Calculations on NiMnS2 (R-3m) with r2SCAN yield a mass density of 4.77 g/cm^3 and a crystal binding energy relative to isolated atoms of 4.21 eV/atom.
Calculations on NbVO₄ (Pnc2, No. 30) with r2SCAN+rVV10 yield a mass density of 5.31 g/cm^3, a formation energy ΔEcp relative to the most competing phases of -27 meV per atom and a crystal binding energy relative to isolated atoms of 6.71 eV/atom.
With r2SCAN, we obtain for Gd₂CuBi₂ (P6₃mc, No. 186) a mass density of 9.77 g/cm^3, a formation energy ΔEcp relative to the most competing phases of 131 meV per atom, a crystal binding energy relative to isolated atoms of 4.04 eV/atom and a density of states at the Fermi energy of 0.32 per eV per atom.
With r2SCAN+U, we obtain for NiZrF₆ (R3̄, No. 148) a mass density of 3.82 g/cm^3 and a formation energy ΔEcp relative to the most competing phases of 19 meV per atom.
Calculations on Mg₂Hg (Pnma, No. 62) with PBE yield a mass density of 6.38 g/cm^3, a formation energy ΔEcp relative to the most competing phases of -17 meV per atom, a crystal binding energy relative to isolated atoms of 1.27 eV/atom and a density of states at the Fermi energy of 0.38 per eV per atom.
With r2SCAN, we obtain for Zr₃Ni₂PtAl₃ (P6̄2m, No. 189) a mass density of 7.45 g/cm^3, a crystal binding energy relative to isolated atoms of 5.56 eV/atom and a density of states at the Fermi energy of 0.769 per eV per atom.
Calculations on SrAu₂O₂ (I4₁/amd, No. 141) with r2SCAN yield a mass density of 9.73 g/cm^3, a formation energy ΔEcp relative to the most competing phases of 158 meV per atom and a crystal binding energy relative to isolated atoms of 4.10 eV/atom.
With r2SCAN+rVV10, we obtain for RbTe₆ (Cmmm, No. 65) a mass density of 5.50 g/cm^3, a formation energy ΔEcp relative to the most competing phases of 86 meV per atom, a crystal binding energy relative to isolated atoms of 2.50 eV/atom and a density of states at the Fermi energy of 0.17 per eV per atom.
With r2SCAN, we obtain for FeTi₂N₃ (P3̄m1, No. 164) a mass density of 5.63 g/cm^3, a crystal binding energy relative to isolated atoms of 6.04 eV/atom and a density of states at the Fermi energy of 0.46 per eV per atom.
With r2SCAN+rVV10, we obtain for PbPdTe (P2₁3, No. 198) a mass density of 9.92 g/cm^3, a crystal binding energy relative to isolated atoms of 3.74 eV/atom and a density of states at the Fermi energy of 0.302 per eV per atom.
With r2SCAN, we obtain for Sr2ScNbO6 (P21/c) a mass density of 5.19 g/cm^3, a formation energy ΔEcp relative to the most competing phases of -64 meV per atom and a crystal binding energy relative to isolated atoms of 6.53 eV/atom.
With r2SCAN+rVV10, we obtain for MnV₃O₆ (R3, No. 146) a mass density of 5.05 g/cm^3, a formation energy ΔEcp relative to the most competing phases of 12 meV per atom, a crystal binding energy relative to isolated atoms of 6.10 eV/atom and a density of states at the Fermi energy of 0.45 per eV per atom.